DFT results

## tetragonal Li2HfVO4 in P4/mmm, #123
PBEsol results
V/N: 9.1 Å³ per atom